Calculated properties

Crystal & Case & Method & Remark & Result \\
\hline
an adlayer of CHC on Al/Ru-terminated RuAl(110) & 1.01 nm² cell & rev-vdW-DF2 & not checked against measurements & mean energy of formation per adsorbate from CH4(g) and H2(g) at 1.0 per nm² 2.27 eV; mean energy of formation per adsorbate from CH4(g) and H2(g) at 2.0 per nm² 2.21 eV; mean energy of formation per adsorbate from CH4(g) and H2(g) at 3.0 per nm² 2.24 eV; mean energy of formation per adsorbate from CH4(g) and H2(g) at 3.9 per nm² 2.22 eV; mean energy of formation per adsorbate from CH4(g) and H2(g) at 4.9 per nm² 2.42 eV; mean energy of formation per adsorbate from CH4(g) and H2(g) at 5.9 per nm² 2.53 eV \\
SiCl on Si-terminated t-WSi2(112) & 1.24 nm² cell & RPBE//rev-vdW-DF2 & not checked against measurements; the surface itself rearranges & mean energy of formation per adspecies at a surface density of 6.4 nm⁻², relative to SiH4(g), HCl(g) and H2(g) -0.65 eV; mean energy of formation per adspecies at a surface density of 10.5 nm⁻², relative to SiH4(g), HCl(g) and H2(g) -0.27 eV \\
an adlayer of atomic Br on Si-terminated NbSi2(10-12) & 1.53 nm² cell & r2SCAN+rVV10//rev-vdW-DF2 & not checked against measurements; the surface itself rearranges; may be far too high, as forms that rebuild the surface were set aside & mean formation energy per adsorbate at 10.4 per nm², against Br2(g) -1.48 eV \\
an adlayer of CoCp on Al/Co-terminated CoAl(110) & 1.6 nm² cell & RPBE//rev-vdW-DF2 & not checked against measurements & average formation energy per adsorbate at a coverage of 0.6 nm⁻², relative to bulk Co and gas-phase CH4 and H2 5.91 eV \\